## WAlN2 [P3m1], (11-20) surface, 7.5 Å film
r2SCAN results
surface energy: 1.76 J/m2

## intermetallic ScZrGa4 [F-43m], W_{Zr}, sublattice concentration 1/4
MS1 results
density of states within about 0.4 eV of the Fermi level: 0.354 states/eV per atom

## tungsten molybdenum vanadium selenide (WMo2VSe8) [Pmm2], v_{Se}^{0} (next to 2 Mo and 1 V), supercell size: 24 atoms, reference: pure elements
HSE06 results
remark: doubtful: it includes the strain energy of another functional's geometry
formation energy: 2.32 eV

## mercury phosphide (HgP2) [Pna21]
r2SCAN results
remark: doubtful
mean electron effective mass: 0.24 m_e

## intermetallic ScPd2Cu [I4/mmm], (100) surface plane, t_film = 8.0 Å
r2SCAN+SOC results
work function: 3.96 eV

## calcium ruthenium cobalt silicide (CaRuCoSi2) [I-4m2], Co_{i}^{0}, 25-atom host supercell
PBEsol results
density of states within about 0.4 eV of the Fermi level: 0.544 states/eV per atom

## ordered W0.125Mo0.875 [R-3m]
HSE06 results
density of states within about 0.4 eV of the Fermi level: 0.454 states/eV per atom

## Ga4P3Sb [I-42m]
PBEsol results
volume: 22.0 Å³/atom

## intermetallic RbNa2Bi [Pmmn], (010) surface plane, t_film = 10.8 Å
HSE06 results
calculated smallest direct gap: 0.528 eV

## intermetallic MoNi7 [Fm-3m], Mo_{Ni}^{0} (next to 12 Ni), 32-atom host supercell
PBEsol results
remark: doubtful
net spin moment of the cell: 2.765 μB

## rhodium cobalt sulfide (RhCo8S8) [I4/mmm], N_{S} (5-fold site), sublattice concentration 1/16
r2SCAN results
lattice constant a: 6.914 Å
lattice constant c: 9.793 Å
mean distance from the doped site to its 5 nearest neighbours: 2.073 Å
change in volume per atom: -0.841 %

## TiRuRhIn [F-43m], (110) surface, 4.4 Å film
HSE06 results
density of states within about 0.2 eV of the Fermi level: 0.369 states/eV per atom